First-principles data

Task: estimate the DD-r2SCAN result for Mg_Si in 4H-silicon carbide (on the quasi-cubic site of Si, net spin 1 μB at charge -1 and 0 μB at charge -2) (remark: such values missed their lab check).
Answer: E_em^vert (e⁻ capture, initial q = -1) 1.76 eV, vertical absorption energy for exciting an electron from the defect at charge -2 to the conduction band 2.55 eV, vertical emission energy for radiative capture of a hole by the defect in charge state -2 0.95 eV and vertical valence-band-to-defect transition energy, initial charge -1 1.74 eV

Task: estimate the r2SCAN+rVV10 result for a surface Hf atom (bonded to 6 O; 0.8 Å below the adsorbate-free surface's top heavy atom) beside reacted HF (split into F (on Hf) and H (on O)) on pristine monoclinic HfO2(001) (coverage 0.95 per nm²) (remark: the surface is metastable, as it has a lower form; other products may be lower).
Answer: d_min(Hf–O) 2.04 Å and longest Hf–O bond length 2.23 Å

Task: estimate the r2SCAN+rVV10//rev-vdW-DF2 result for Mo(110) with adsorbed AlHI (remark: the same calculation in rev-vdW-DF2 missed its lab check; an adsorbate has partly split; some starts fell apart, so it may be short-lived).
Answer: ΔE_f vs. Al(s) and HI(g) -3.33 eV

Q: What does r2SCAN-D4/SMD//B3LYP-D4 give for OH⁻-mediated Si–N bond breaking in the Si(OH)3-NH2 cluster model of silicon nitride in water (1 further explicit water, etchant at 1 mol/L, associative path) (remark: this method missed its lab check; with so few waters the separated reactants lie too high, so the etchant seems too reactive)?
A: The G(reactant complex) − G(separated reactants) at 25 °C is -23.4 kJ/mol, the Gibbs energy of activation for TS1 measured from the separated reactants (Si-O formation and H transfer, 25 °C) is 24.5 kJ/mol, the relative Gibbs energy of intermediate 1 (adduct, 25 °C, separated reactants = 0) is -4.2 kJ/mol, the free energy of the hydrogen-transfer transition state TS2 with respect to the isolated reactants at 25 °C is 0.0 kJ/mol, the relative free energy at 25 °C of the adduct formed as the second intermediate, with the sum of the isolated reactants set to zero is -12.5 kJ/mol and the free energy of adduct intermediate IM3 with respect to the isolated reactants at 25 °C is -14.4 kJ/mol.

Task: estimate the r2SCAN ΔSCF on r2SCAN+rVV10 geometries result for an N atom (in C9H17N2O3Zr; bonded to 2 C and Zr; accepting an H bond from O; one of 2 alike) of the adsorbed product of the step O-Zr(C5H5)(NMe2)2* + O3 → O-Zr(C5H5)(NMe2)(NMeCH2-OOOH)* (earlier: ZrCp(NMe2)3 binds at O-H and loses NMe2 as HNMe2) on silanol-terminated SiO2 (α-cristobalite, (101) face) with 4.9 single ≡Si–OH sites per nm² (coverage 0.61 per nm²) (remark: not checked against measurements; the product may have lower forms).
Answer: N 1s core-level shift relative to N bonded to 2 C and Zr in gas-phase ZrCp(NMe2)3 0.78 eV, initial-state part of the N 1s shift (relative to N bonded to 2 C and Zr in gaseous ZrCp(NMe2)3) 1.27 eV and final-state (screening) part of the N 1s shift (relative to N bonded to 2 C and Zr in gaseous ZrCp(NMe2)3) -0.49 eV

Q: What does r2SCAN+rVV10 give for one Sr atom on free-standing monolayer 1H-MoS2 with one S vacancy in the upper face (at the transition state for passing through) (remark: an electronic state is unsure)?
A: The out-of-plane position relative to the sheet centre plane is -0.65 Å, the QTAIM charge of Sr is 1.21 e, the site-projected moment of Sr (Hirshfeld scheme) is 0.00 Bohr magnetons, the net spin magnetization is 0 Bohr magnetons, the shortest Sr–S distance d_min is 2.50 Å and the shortest Sr–Mo distance d_min is 2.53 Å.

Q: What does harmonic transition-state theory on r2SCAN+rVV10//rev-vdW-DF2 give for the conversion of surface-bound RhCl3 and BH2 into surface-bound RhCl2 and BH2Cl on Rh(111) (remark: the same calculation in rev-vdW-DF2 missed its lab check on barriers; the slab's lower magnetic state isn't used)?
A: The base-10 logarithm of the per-site forward rate constant in s⁻¹ at 200 °C and unit coverages is 7.1, the base-10 logarithm of the per-site forward rate constant in s⁻¹ at 300 °C and unit coverages is 7.9, the base-10 logarithm of the per-site forward rate constant in s⁻¹ at 400 °C and unit coverages is 8.6 and the log10 of the reverse rate coefficient in s⁻¹ per surface site at 300 °C, for unit coverages of the reacting species is 8.8.

Q: What does LAK on r2SCAN geometries give for a Ga atom (bonded to 4 O; 2.56 Å from the defect) at interstitial H (charge -1; as a hydroxyl; nearest metals Zn at 2.3 Å, Zn at 2.4 Å, In at 2.5 Å, Ga at 2.6 Å and Ga at 2.8 Å) in amorphous In-Ga-Zn oxide (In:Ga:Zn = 1:1:2) (remark: such values missed their lab check; a learned potential made the glass; it may ionize in a larger cell; metals trap two of the electrons, and in HSE06 such forms are almost never as stable as charge +1)?
A: The NQCC C_Q for Ga-71 is 12.4 MHz.

Task: estimate the PBEsol (partly with r2SCAN force constants) + T-matrix and Boltzmann transport result for Mg_i in cubic boron arsenide (charge +2, no free-carrier scattering) (remark: the same calculation in r2SCAN missed its lab check on dopants that give free carriers; from a small supercell, whose images affect the defect strongly).
Answer: defect concentration giving Δκ_L/κ_L,0 = −10% at room temperature 4.9e+17 per cm³ and defect concentration giving Δκ_L/κ_L,0 = −50% at room temperature 5.7e+18 per cm³

Task: estimate the ωB97M-V//ωB97X-D3(BJ) result for the gas-phase protolysis Rh(C2H4)2Cp + CH3OH → Rh(C2H4)2(CH3O) + CpH (remark: this method missed its lab check on activation energies; the saddle lies below the separated products).
Answer: H(TS) − H(separated reactants) at 298 K on the singlet (S = 0) surface 126.2 kJ/mol

Q: What does ωB97X-D3(BJ) give for gaseous SnH3(NH2)⁻ (doublet, anion of: amidotrihydridotin) (remark: the ion is at best metastable)?
A: The shortest center-to-ligand Sn-H distance is 1.751 Å, the longest center-to-ligand Sn–H distance is 1.853 Å, the distance between Sn and N is 2.232 Å, the smallest H–Sn–H bond angle is 96 deg, the largest hydrogen–tin–hydrogen bond angle is 103 deg and the smallest angle subtended at tin by its hydrogen and nitrogen neighbours is 95 deg.

Q: What does B2GP-PLYP-D3(BJ)//ωB97X-D3(BJ) give for the gas-phase ion-pair formation e⁻ + InMe2(NH3) → InMe2⁻ + NH3⁺ + e⁻ (remark: not checked against measurements)?
A: The thermochemical threshold E_th(0 K) is 9.30 eV.

Q: What does hybrid DFT (HSE06) give for W5Si3 (space group I4/mcm) (remark: not checked against measurements)?
A: The spin-summed Fermi surface area is 18.2 Å⁻², the ⟨v_F⟩ is 4.99 ×10⁵ m/s and the DOS at E_F is 0.360 states/(eV atom).

Task: estimate the DFT (r2SCAN) result for H_i in amorphous InGaZnO4 generated with a cooling rate of 3 K/ps (charge -1, with H bonded to In at 1.89 Å, In at 2.04 Å, and 2.42 Å from the nearest O) (remark: a learned potential made the glass; this method's wavenumbers just missed their lab check).
Answer: highest H vibrational frequency in the harmonic approximation 1290 cm⁻¹ and Bader atomic charge of H -0.44 e

Q: What does B3LYP-D4/C-PCM with no outer waters give for the [Ti(C6H5O7)(OH)3]²⁻ dianion in the aqueous phase (distorted octahedral, singlet, ligand bound by 1 alcohol O and 2 carboxyl O, protonated at carboxyl O; ligand, in any protonation state: citrate)?
A: The highest normal-mode frequency (harmonic) is 3813 cm⁻¹.

Task: estimate the r2SCAN+rVV10 result for lone potassium adatom on suspended monolayer 1H-WSe2 with a tungsten monovacancy (where it lands from below) (remark: this method missed its lab check).
Answer: out-of-plane position relative to the sheet centre plane -4.07 Å

Q: What does rev-vdW-DF2 give for the reaction Ru(C2H5)Cp(CO)2* → Ru(cyclo[CCHCHCHCH])(C2H5)(CO)2* + H* on Ru(0001) precovered with 5.0 C2H5 per nm² (1.59 nm² cell) (remark: the layer rearranges into a higher form than its reference, and a lower one may exist; the search may have missed a lower arrangement of the layer)?
A: The C–H distance in the transition state, breaking bond is 1.45 Å, the ν‡ (magnitude of the imaginary frequency, fixed slab) is 780 cm⁻¹, the q_Bader(ads) at the TS is -1.31 e and the zero-point vibrational energy correction to the forward reaction barrier is -0.18 eV.

Q: What does HSE06 (partly with r2SCAN force constants) + T-matrix and Boltzmann transport give for C_Be in bromellite (beryllia) (charge -4, C relaxed off the site, like an interstitial beside a vacancy, no free-carrier scattering, 1e20 defects/cm³) (remark: the same calculation in r2SCAN missed its lab check on dopants that give free carriers; the defect's scattering is probably a little low)?
A: The κ_lat perpendicular to c at room temperature is 94.4 W/(m·K) and the lattice contribution to the thermal conductivity in the c direction at room temperature is 97.6 W/(m·K).

Task: estimate the HISS result for substitutional Fe on the In site near the amorphous Al2O3/bixbyite In2O3(001) interface (3.7 Å into the bixbyite In2O3 from interface 1) (remark: one site in one model; shallow levels aren't counted).
Answer: energetically favored charge state for a Fermi energy at the top of the bixbyite In2O3 valence band 1 e and charge state of lowest formation energy with E_F at the CBM of In2O3 in the bixbyite structure 0.00 e

Task: estimate the ωB97M-V//ωB97X-D3(BJ) result for the reactant complex of the gas-phase ligand exchange Ti(N(CH3)2)4 + AlCl3 → Ti(N(CH3)2)3Cl + Al(N(CH3)2)Cl2 (singlet) (remark: not checked against measurements).
Answer: relative enthalpy ΔH at 298 K (isolated reactants taken as zero) -189.9 kJ/mol

Q: What does one-shot HSE06 on r2SCAN+rVV10 orbitals and geometries give for a polar o-phase (Pca21) Hf0.5Zr0.5O2 (110) film with 8 layers of metal ions and vacuum on both sides (polar axis c, Hf and Zr in alternate planes, at +3% biaxial strain, bare) (remark: not checked against measurements; the k-mesh can miss a band edge)?
A: The E_vac − E_VBM averaged over both surfaces is 6.87 eV, the average electron affinity (EA) of the top and bottom surfaces is 1.48 eV and the calculated energy band gap (counting any surface states) is 5.38 eV.

Q: What does PBE0-D3(BJ) give for gaseous [BH2Me]2?
A: The μ is 0.00 D, the HOMO eigenvalue is -8.84 eV, the calculated ΔE_HOMO-LUMO is 8.55 eV, the vibrational zero-point energy is 317.0 kJ/mol, the standard-state entropy at 298 K is 309 J/(mol K) and the harmonic frequency of the strongest IR band is 1724 cm⁻¹.

Q: What does optB88-vdW//rev-vdW-DF2 give for the elementary step Al(CH3)3F* + TiF3* → Al(CH3)2F* + Ti(CH3)F3* on the Al-terminated (110) surface of γ-TiAl (remark: this method puts whole depositions too far uphill)?
A: The reaction energy for separately adsorbed reactants and products is -0.91 eV.

Task: estimate the detailed balance with unit sticking on r2SCAN+rVV10//rev-vdW-DF2 result for CoCl2 on the Al/Co-terminated (110) surface of CoAl (remark: the same calculation in rev-vdW-DF2 missed its lab check on binding energies; the energy of spin polarization is rev-vdW-DF2's; the slab's lower magnetic state isn't used).
Answer: log10 of the desorption rate constant in s⁻¹ at 200 °C -7.7, log10 of the desorption rate constant in s⁻¹ at 300 °C -3.4 and log10 of the desorption rate constant in s⁻¹ at 400 °C -0.4